With PBEsol, we obtain for CsLiTeBr4Cl2 in C2, #5 a shear modulus (Hill average) of 4.35 GPa, a Young's modulus (Hill average) of 11.64 GPa, a highest zone-centre vibration of the computed cell of 284.4 cm⁻¹, an energy of mixing from CsLiTeCl6 and CsLiTeBr6 in the P312 structure of -0.681 meV/atom, a Poisson's ratio (Hill average) of 0.338 and a longitudinal speed of sound in a polycrystal of 2.285 km/s. Calculations on a neutral Te vacancy in AuCu2GaTe4 in I-42m (32-atom cell, from the pure elements) with HSE06 (remark: doubtful: it includes the strain energy of another functional's geometry) yield a defect formation energy of 1.06 eV. With LDA, we obtain for Bi2Sb2S2Te3Se in Cm, #8 a hole mass (harmonic mean over directions) of 0.329 m_e. Calculations on a (100)-oriented surface of K2SnBr4 (potassium tin bromide) in C2/m, #12 (film 12.4 angstroms in thickness) with PBEsol yield an ionization energy of 6.12 eV. Calculations on substitutional lead on the niobium site (Pb(Nb)) (5-fold site) in tetragonal Nb4N3 (25% Pb substitution) with PBEsol+DMFT yield a largest lasting moment of a d shell in the paramagnet of 0.157 μB and a largest instantaneous moment of a d shell of 1.644 μB. With HSE12, we obtain for the (110) surface of Rb5Cl4I in C2/m (13.4 Å film) a calculated band gap of 5.13 eV. Calculations on the Pd-Au-Bi compound Pd3Au4Bi in I4/mmm, #139 with r²SCAN+SOC yield a density of states within about 0.4 eV of the Fermi level of 0.442 states/eV per atom. Calculations on a neutral tungsten-on-magnesium antisite defect (W(Mg)) in Mg-W-Rh compound Mg2WRh3 in P4/mmm, #123 (24-atom supercell, elemental reference states) with r²SCAN+rVV10 (remark: doubtful: it includes the strain energy of another functional's geometry) yield a defect formation energy of 0.47 eV. Calculations on Sr2Zn2In3Ga3 in C2 with PBEsol yield a volume of 22.8 Å³/atom. With rVV10, we obtain for a two-dimensional (2D) nanosheet of Sb2AsS2 in C2/m, #12 (N = 2 layers) a cleavage energy of 0.60 J/m2. With r2SCAN, we obtain for V substituting for Cd (site 3 of 4) in Cd4Hg3Te7 in C2 (1 in 8) a lattice constant a of 6.572 Å, a lattice constant b of 45.52 Å, a lattice constant c of 4.625 Å, a mean distance from the doped site to its 4 nearest neighbours of 2.741 Å and a change in volume per atom of -0.654 %. With r²SCAN+rVV10, we obtain for S substituting for C (site 1 of 2) in C in R-3m (1.92% S) a lattice constant a of 2.465 Å, a lattice constant c of 21.16 Å, a mean distance from the doped site to its 3 nearest neighbours of 1.718 Å and a change in volume per atom of 3.131 %. Calculations on Ga5Al3P2As6 in Pm, #6 with HSE06 yield a calculated widest gap near the Fermi level of 1.924 eV and a calculated gap between filled and empty levels of 1.924 eV. With r2SCAN, we obtain for a neutral tin monovacancy (V(Sn)) (site 3 of 3) in Sn3Ge13 (tin germanide) in Cm, #8 (Sn-rich limit, 48-atom supercell) (remark: doubtful: a label or description may not fit the structure that was computed) a defect formation energy of 1.60 eV. With HSE06, we obtain for substitutional zinc on the germanium site (Zn(Ge)) (6-fold site) in titanite-type CaGe2O5 in C2/c, #15 (on 1 of 8 sublattice sites) a calculated widest gap near the Fermi level of 2.479 eV, a calculated gap between filled and empty levels of 1.933 eV, a net spin moment of the cell of 2 μB and a largest spin moment on one atom of 0.759 μB. Calculations on Sc2Ag2CrW3O16 in P-4m2, #115 with MS0 (remark: doubtful: it includes the strain energy of another functional's geometry) yield an energy of mixing from ScAgCr2O8 and ScAgW2O8 in the I-4m2 structure of -19.46 meV/atom.